| crystal | case | theory | remark | distance from the sheet's mid-plane [Å] |
|---|---|---|---|---|
| lone Mo adatom on a suspended 1H-MoS2 sheet, one layer thick, with a 21.8° tilt boundary of pentagons and heptagons with S-S bonds | where it lands | r²SCAN+rVV10 | this method missed its lab check | 0.00 |
| one Rh atom on a free-standing 1H-MoSe2 monolayer with an Se tetravacancy, two adjacent sites vacant in both the top and bottom faces | where it lands | r²SCAN+rVV10 | this method missed its lab check | 1.28 |